{"formula": "LiNbO3-type ZnSnO3", "sg": "R3c, rhombohedral", "xc": "r2SCAN", "remark": "without LO-TO splitting", "top optical phonon [cm-1]": 700}
{"formula": "Ca2 Mo3 O8", "sg": "P6_3mc, hexagonal", "xc": "r²SCAN+U", "remark": "without LO-TO splitting", "top optical phonon [cm-1]": 661}
{"formula": "6H-CaAlSi", "sg": "P63/mmc", "xc": "r2SCAN", "remark": "without LO-TO splitting", "top optical phonon [cm-1]": 457}
{"formula": "YbAl2Cl8", "sg": "I41/acd", "xc": "r²SCAN+rVV10", "remark": "has imaginary modes; without LO-TO splitting", "top optical phonon [cm-1]": 555}